DFT results

Crystal & Symmetry & Case & Method & Remark & Result \\
\hline
In7N6As & P1 & neutral In vacancy (site 5 of 7), 28-atom cell & r2SCAN & - & electronic DOS in a window of about ±0.4 eV centered on the Fermi energy 0.245 states/eV per atom \\
ZrTiSe2Te2 & P2/m & sheet, 3 layers & r2SCAN+SOC & - & electronic DOS in a window of about ±0.2 eV centered on the Fermi energy 0.229 states/eV per atom \\
GaCl & C2/m & atomically thin sheet, 2 monolayers & r2SCAN+D4 & - & orientationally averaged effective hole mass (harmonic average) 0.115 m_0 \\
CaMgIn & Pnma & neutral Ca-on-Mg antisite, 24-atom cell, from the pure elements & PBEsol & - & defect formation enthalpy ΔH$_f$ 0.30 eV \\
BiI6InNa2 & R3 & neutral In_Na defect (site 1 of 2), 40-atom cell & r2SCAN+D3(BJ) & - & calculated max. energy gap near E$_F$ 1.610 eV; calculated occupied-unoccupied gap 1.610 eV \\
V3Cr4 & R3m & Ti substituting for V (site 1 of 3), 1 in 12 & r2SCAN+rVV10 & - & electronic DOS in a window of about ±0.4 eV centered on the Fermi energy 0.880 states/eV per atom \\
FePd$_4$(110) surface & I4/m & film thickness 8.6 Å & PBEsol+DMFT & - & largest local d moment surviving at long times in the paramagnet 3.058 μ_B; largest unscreened (instantaneous) d-shell local moment 3.155 μ_B \\
NiAl$_6$(10$\bar{1}$0) surface & R$\bar{3}$ & film thickness 10.5 Å & PBEsol & - & electronic DOS in a window of about ±0.2 eV centered on the Fermi energy 0.396 states/eV per atom \\
Sr$_2$MnO$_3$F(100) surface & P4/nmm & film thickness 9.5 Å & MACE-MPA-0 (machine-learned potential) & not the ground state & surface energy σ 0.77 J m-2 \\
RuPtNi3Al5 & P4mm & Fe substituting for Al (site 2 of 5), 1 in 20 & r2SCAN+rVV10 & doubtful: it includes the strain energy of another functional's geometry & ΔE$_{sub}$ 1.35 eV \\
Ta$_2$VC$_2$Si & I4mm & Vac$_\text{Si}^{×}$ defect, 30-atom cell, μ$_i$ = μ$_i$(pure element) & r2SCAN+SOC & - & defect formation enthalpy ΔH$_f$ 1.23 eV \\
SrPtO3 & R-3 & (11-20) surface, 11.1 Å film & PBEsol & - & electron affinity (EA) 4.03 eV \\